[rev-vdW-DF2] ordered NiTe0.5Se1.5 (R-3m, #166): electronic density of states near the Fermi level (within about 0.4 eV) = 0.588 states/eV per atom
[LAK] Zr3PtPdNiCd3 (P-62m, #189): electronic density of states near the Fermi level (within about 0.4 eV) = 0.696 states/eV per atom
[TASK] VNiSi (Pnma, #62), +1.5% shear strain between [001] and [100]: electronic density of states near the Fermi level (within about 0.4 eV) = 0.699 states/eV per atom
[vdW-DF3-opt1] C4N5S3 (P-1), +2% biaxial strain in the (100) plane: electronic density of states near the Fermi level (within about 0.4 eV) = 0.181 states/eV per atom
[PBEsol] BiAsTe (Pnma, #62), on the lattice of BiAsSe: electronic density of states near the Fermi level (within about 0.4 eV) = 0.196 states/eV per atom
[r2SCAN] TiW (P42/mmc, #131): electronic density of states near the Fermi level (within about 0.4 eV) = 1.247 states/eV per atom, energy per atom referenced to the Fd-3m atomic arrangement = 7.683 meV atom⁻¹
[r2SCAN-L] Ru3Ag2Co7 (P3m1): electronic density of states near the Fermi level (within about 0.4 eV) = 0.945 states/eV per atom, spin polarization near the Fermi level = -33.32 %, maximum atom-resolved spin moment = 1.755 μ_B
[PBEsol] MnAu5 (Pmmn, #59): electronic density of states near the Fermi level (within about 0.4 eV) = 0.385 states/eV per atom, spin polarization near the Fermi level = -29.20 %, maximum atom-resolved spin moment = 3.958 μ_B
[rev-vdW-DF2] TiSn3S4Se4 (Pm, #6), -1.5% uniaxial strain along [010]: electronic density of states near the Fermi level (within about 0.4 eV) = 0.231 states/eV per atom, energy difference ΔE with respect to the unstrained lattice = 1.614 meV atom⁻¹, σ (uniaxial, tension positive) = -1.398 GPa
[PBEsol] Fe3Cu5 (P2/m, #10), at 4 GPa (remark: doubtful): electronic density of states near the Fermi level (within about 0.4 eV) = 0.861 states/eV per atom, maximum atom-resolved spin moment = 2.576 μ_B
[PBEsol] PtTi (R-3m): electronic density of states near the Fermi level (within about 0.4 eV) = 1.239 states/eV per atom, energy difference ΔE with respect to the P213 phase = 206.3 meV atom⁻¹
[v2-sregTM] La2SbTe (Imma, #74): electronic density of states near the Fermi level (within about 0.4 eV) = 0.465 states/eV per atom